First-principles data

When an isolated pair of neutral W and Bi atoms (lowest electronic state found, relative to the separate atoms) is calculated with scalar-relativistic PBE0 (remark: not checked against measurements; lacks spin-orbit coupling, which matters here), the interaction energy (1.2 Å apart) is 152.4 eV, the interaction energy (1.3 Å apart) is 101.5 eV, the interaction energy (1.4 Å apart) is 67.73 eV, the interaction energy (1.5 Å apart) is 45.37 eV, the interaction energy (1.6 Å apart) is 29.60 eV and the interaction energy (1.8 Å apart) is 11.33 eV.